{"formula": "gas-phase dissociation Mo(NtBu)Br → MoBr + NtBu", "xc": "CCSD(T)//ωB97X-D3(BJ)", "remark": "not checked against measurements; a large triples correction", "D_0 [eV]": 4.94}
{"formula": "the gas-phase dissociation WOCl4(py) → WOCl4 + pyridine", "case": "py: pyridine", "xc": "PBE0-D3(BJ)//ωB97X-D3(BJ)", "remark": "not checked against measurements", "D_0 [eV]": 1.00}
{"formula": "SiCl3–N(SiMe3)2 bond cleavage in gaseous SiCl3[N(SiMe3)2], releasing N(SiMe3)2", "case": "hmds: bis(trimethylsilyl)amido", "xc": "B2GP-PLYP-D3(BJ)//ωB97X-D3(BJ)", "remark": "not checked against measurements", "D_0 [eV]": 4.91}
{"formula": "gas-phase dissociation AsMe2(NEt2) → AsMe(NEt2) + CH3", "xc": "PBE0-D3(BJ)//ωB97X-D3(BJ)", "remark": "not checked against measurements", "D_0 [eV]": 2.50}
{"formula": "gas-phase dissociation Ni(OH)(dmamp) → Ni(dmamp) + OH", "case": "dmamp: 1-dimethylamino-2-methyl-2-propoxo", "xc": "B2GP-PLYP-D3(BJ)//ωB97X-D3(BJ)", "remark": "not checked against measurements; spin-contaminated; an electronic state is unsure", "D_0 [eV]": 4.82}
{"formula": "gas-phase dissociation GaMe2(hmds) → GaMe(hmds) + CH3", "case": "hmds: bis(trimethylsilyl)amido", "xc": "r2SCAN-D4//ωB97X-D3(BJ)", "remark": "not checked against measurements", "D_0 [eV]": 2.95}
{"formula": "gas-phase dissociation PtCl2(cod) → PtCl(cod) + Cl", "case": "cod: 1,5-cyclooctadiene", "xc": "r2SCAN-D4//ωB97X-D3(BJ)", "remark": "not checked against measurements", "D_0 [eV]": 3.74}
{"formula": "gas-phase dissociation La(NH2)(NMe2)2 → La(NMe2)2 + NH2", "xc": "PBE0-D3(BJ)//ωB97X-D3(BJ)", "remark": "not checked against measurements", "D_0 [eV]": 3.84}
{"formula": "gas-phase dissociation Co(acac)(CO) → Co(acac) + CO", "case": "acac: acetylacetonato", "xc": "B2GP-PLYP-D3(BJ)//ωB97X-D3(BJ)", "remark": "not checked against measurements; spin-contaminated; an electronic state is unsure", "D_0 [eV]": 2.67}
{"formula": "gas-phase dissociation SiCl3(hmds) → SiCl2(hmds) + Cl", "case": "hmds: bis(trimethylsilyl)amido", "xc": "PBE0-D3(BJ)//ωB97X-D3(BJ)", "remark": "not checked against measurements", "D_0 [eV]": 4.54}
{"formula": "gas-phase dissociation Sc(tBu)Cl2 → Sc(tBu)Cl + Cl", "xc": "B2GP-PLYP-D3(BJ)//ωB97X-D3(BJ)", "remark": "not checked against measurements", "D_0 [eV]": 5.41}
{"formula": "gas-phase dissociation ScCl2(OtBu) → ScCl2 + OtBu", "xc": "ωB97M-V//ωB97X-D3(BJ)", "remark": "not checked against measurements; unsure, as CCSD(T) disagrees", "D_0 [eV]": 5.12}